Calculated properties

## InGaAs2(110) with a Pt2Ge overlayer
DFT (r2SCAN) results
interfacial energy: 0.39 J m-2

## film of Au(111) on Ti-terminated Ti3SiC2(0001)
r²SCAN+rVV10 results
interfacial cleavage energy: 4.37 J m-2
interfacial work of adhesion (bounded above by 2γ of the metal): 2.45 J m-2
equilibrium wetting angle θeq: 0 deg
vertical distance across the interface: 2.23 Å

## Zr5Si3(10-10) (P63/mcm)/Si3N4(10-10) (P63/m)
r²SCAN+rVV10 results
remark: this method failed a lab check: work of separation
work of separation (WoS): 4.09 J m-2

## c-BN(001) with a Hf2Ga3 overlayer
DFT (r2SCAN) results
interfacial energy: 3.31 J m-2

## MgGeP2(110) (I-42d)/MgGeAs2(110) (I-42d) stack
r²SCAN+rVV10 with dielectric-dependent hybrid r²SCAN band edges results
remark: not checked against measurements
VBO (MgGeP2 − MgGeAs2): -0.53 eV
CBO (MgGeP2 − MgGeAs2): 0.05 eV

## TiSi2(010) (Cmcm)/Pb2ZrTiO6(110) (I4mm) [perovskite (100)]
r²SCAN+rVV10 results
minimum distance across the interface d_min: 1.99 Å
interface dipole Δ: 0.13 eV

## Ca4P2O(001) (I4/mmm)/SnO2(100) (P42/mnm)
r²SCAN+rVV10 results
work of separation (WoS): 0.99 J m-2
minimum distance across the interface d_min: 2.28 Å
interface dipole Δ: -2.06 eV

## YP(100) (Fm-3m)/HfSiO4(110) (I41/amd)
r²SCAN+rVV10 with HSE06 band edges results
remark: this method failed a lab check: a barrier's change between two metals on one substrate
n-type Schottky barrier height: 2.29 eV
p-type Schottky barrier height: 5.00 eV